Simulation summary

compound & symmetry & theory & modulus of rigidity (Hill average) [GPa] & Hill-averaged Young's modulus [GPa] \\
\hline
Ge3Si3N8 & C2 & MACE-MPA-0 (machine-learned potential) & 116.8 & 295.6 \\